According to HSE06 hybrid DFT, Ta₃V₃SiGe₂ (space group P6̄2m) has a volume of 15.1 Å³/atom. At the HSE06 hybrid DFT level, silver on the niobium site in niobium(II) sulfide (space group P3m1) (1 in 18) shows a density of states within about 0.4 eV of the Fermi level of 0.455 states/eV per atom.